First-principles data

Calculations on a neutral vacancy on the Mg sublattice (VMg) (next to 10 Mg) in NiMg11Sr [P-1] (simulation box of 26 atoms) with DFT-r2SCAN yield an average outward displacement of the defect's nearest neighbors of -0.041 angstrom and a maximum host-atom displacement Δr_max of 0.236 angstrom.

Calculations on a neutral vacancy on the C sublattice (VC) (next to 6 Ta) in WTaC [P-3m1] (48-atom cell, chemical potentials of the pure elements) with DFT-HSE06 (remark: doubtful: it includes the strain energy of another functional's geometry) yield a defect formation energy of 3.51 eV.

With DFT-r2SCAN, we obtain for a Cu dopant on an Ir site (Cu_Ir) (site 2 of 2) in Ir6MoV [P-6m2] (dopant: Cu, 8.33%) an a-axis length of 5.446 angstrom, a cell parameter along the c axis of 4.350 angstrom, a mean dopant–neighbour distance over the 12 closest atoms of 2.704 angstrom and a ΔV/V (per-atom volumes) of -0.713 %.

With DFT-r2SCAN, we obtain for γ-Nb4N3 [I4/mmm] an a-axis length of 4.396 angstrom and a cell parameter along the c axis of 8.615 angstrom. Experiment gives it a = 4.386, c = 8.683 Å (γ).

Calculations on a neutral Al vacancy in Ti3MoAl2 [P-3m1] (54-atom cell) with DFT-HSE06 yield a DOS near E_F (about ±0.4 eV) of 0.387 states/eV per atom.

With DFT-HSE06, we obtain for the (100) surface of HgGeSe [Pmn21] (7.8 Å film) an IP of 4.79 eV.

Calculations on Ga2In2Mg [P4/mbm] with DFT-r2SCAN yield a formation enthalpy of 0.01 eV per atom.

Calculations on a S dopant on an O site (SO) in BiCuO2 [Immm] (1 in every 16 substituted) with r2SCAN+rVV10 yield a substitution energy of 2.16 eV.

With DFT-PBEsol, we obtain for PdCu3Co12 [P-6m2] a volume per atom of 10.8 Å³ per atom.

With TM, we obtain for the (100) surface of AlGaPt2Sr [I-4m2] (d_slab = 4.2 Å) (remark: doubtful: it includes the strain energy of another functional's geometry) a surface energy γ of 1.31 J/m².

Calculations on the (001) surface of Sn2PdLa8 [C2/m] (d_slab = 12.9 Å) with DFT-HSE06 (remark: doubtful: it includes the strain energy of another functional's geometry) yield a surface energy γ of 0.84 J/m².

With r2SCAN+rVV10, we obtain for Mo4Te5S3 [Cm] a formation enthalpy of -0.56 eV per atom.

Calculations on Zn2Pt4MgGe [P4/mmm] with DFT-r2SCAN yield a formation enthalpy of -0.60 eV per atom.

With DFT-r2SCAN, we obtain for Mg6In2Ga [P-62m] an a-axis length of 8.028 angstrom and a cell parameter along the c axis of 3.495 angstrom.

Calculations on the (010) surface of BaCu2Si [Pmmn] (13.1 Å film) with MACE-MPA-0 (machine-learned potential) yield a surface energy γ of 0.83 J/m².

Calculations on a H dopant on an O site (H_O) (site 1 of 2) in paramontroseite VO2 [Pnma] (1 in every 16 substituted) with r2SCAN+rVV10 yield a DOS near E_F (about ±0.4 eV) of 0.409 states/eV per atom, a spin polarisation near the Fermi level of 99.95 %, a total spin magnetic moment of the cell of 9 μ_B and a largest local magnetic moment (spin contribution) of 1.042 μ_B.

Calculations on the (110) surface of ZrAg2In [P4mm] (4.5 Å film) with DFT-PBEsol yield a work function φ of 4.24 eV.

With WC, we obtain for the (110) surface of GaZnSc2 [Fm-3m] (d_slab = 11.7 Å) (remark: doubtful: it includes the strain energy of another functional's geometry) a surface energy γ of 1.63 J/m².

Calculations on the (001) surface of InHBr [C2/m] (d_slab = 17.9 Å) with DFT-HSE06 yield a calculated E_g^dir of 2.922 eV.

Calculations on Ni3CuIrTa [R3m] with DFT (LDA) yield a calculated electronic band gap of 0.00 eV.

Calculations on Cr4Mo [I4/m] with DFT-PBEsol yield a formation enthalpy of 0.07 eV per atom.

With DFT-PBEsol, we obtain for a neutral vacancy on the Ge sublattice (VGe) (3-fold site) in Zr3Ni2Ge4 [C2/m] (27-atom cell, chemical potentials of the pure elements) a defect formation energy of 2.76 eV.

Calculations on Pb5SnSeS5 [Pm] with DFT-HSE06 yield a volume per atom of 27.0 Å³ per atom.

With DFT-PBEsol, we obtain for Fe4Co4Pt [Imm2] an average bond length from Fe to its 12 closest atoms of 2.530 angstrom.

Calculations on Rb2LiCrBr6 [P-3m1] with PET-OMat-S+D3(BJ) (machine-learned potential) (remark: without LO-TO splitting) yield a top zone-centre optical mode of 337 cm-1.

With HISS, we obtain for ThSi2 [P6/mmm] a DOS near E_F (about ±0.2 eV) of 0.345 states/eV per atom and an average Fermi velocity of 8.498 10⁵ m/s.

Calculations on Cs2PoAt6 [Fm-3m] with r2SCAN+D3(BJ) yield an effective mass of electrons of 0.23 m_0.

With DFT-PBEsol, we obtain for a (110) film of Li2CdSb (about 7 Å thick, with Tl for the outermost Cd) a calculated electronic band gap of 0.00 eV.

Calculations on the (010) surface of CoAgF4 [Cmmm] (d_slab = 14.5 Å) with PBEsol+U (remark: not the ground state) yield a surface energy γ of 0.25 J/m².

With r2SCAN+D3(BJ), we obtain for a neutral vanadium-on-Bi antisite defect (site 2 of 2) in V2Bi4O11 [P-1] (simulation box of 34 atoms) a total spin magnetic moment of the cell of 2 μ_B and a largest local magnetic moment (spin contribution) of 1.584 μ_B.

With DFT-r2SCAN, we obtain for Ra substituting for Rb in CsRbAgSb [P21/m] (1 in 8) an a-axis length of 6.670 angstrom, a cell parameter along the b axis of 6.639 angstrom, a cell parameter along the c axis of 7.578 angstrom, a mean dopant–neighbour distance over the 15 closest atoms of 4.175 angstrom and a ΔV/V (per-atom volumes) of 0.032 %.

Calculations on a neutral vacancy on the Ag sublattice (VAg) in Al2AgTe4 [P-42m] (28-atom cell, chemical potentials of the pure elements) with DFT-r2SCAN yield a defect formation energy of -0.25 eV.